Computed values

La2Zn2AsSbO2 (P4mm), under biaxial strain of +0.8% in the (001) plane by HSE06 → lowest optical phonon frequency at Γ (imaginary shown as negative) 53.91 cm-1